Computed values

Within DFT (r2SCAN), Mg12Zn2In3Ga (space group P-6) is found to have an E_f of -0.1 eV atom⁻¹.

Zr4Pd2Bi5Sb (space group Fmm2) was studied in PET-OMat-S (machine-learned potential), where its E_f equals -0.4 eV atom⁻¹.

Within hybrid DFT (HSE06), Ir5InGa4 (space group P4/mmm) (remark: doubtful: it includes the strain energy of another functional's geometry) is found to have an E_f of -0.5 eV atom⁻¹.

MoPAs (space group Cmc21) was studied in DFT (r2SCAN), where its E_f equals -0.4 eV atom⁻¹.

Cs6AlSb3 (space group P21/m) was studied in hybrid DFT (HSE06), where its E_f equals -0.5 eV atom⁻¹.

NaLi5O6 (space group R32) was studied in hybrid DFT (HSE06), where its E_f equals -1.3 eV atom⁻¹.

ZrNiB4 (space group Cmmm) was studied in DFT (PBEsol), where its E_f equals -0.6 eV atom⁻¹.

Within HSE06+D3(BJ), a sheet of ZrVTe4 (space group P2/m) (1 layer) (remark: doubtful: it includes the strain energy of another functional's geometry) is found to have an E_f of -0.5 eV atom⁻¹.

Cr2Co (space group I4/mmm) was studied in optB88-vdW (remark: doubtful: it includes the strain energy of another functional's geometry), where its E_f equals 0.1 eV atom⁻¹.

Cd2HgSe2Te (space group Cm) was studied in SG4 (remark: doubtful: it includes the strain energy of another functional's geometry), where its E_f equals -0.3 eV atom⁻¹.

Y3Pt2PdIn2Sn (space group Amm2) was studied in DFT (r2SCAN), where its E_f equals -1.1 eV atom⁻¹.

Within DFT (LDA), Ni5Al3 (space group Cmmm) is found to have an E_f of -0.6 eV atom⁻¹.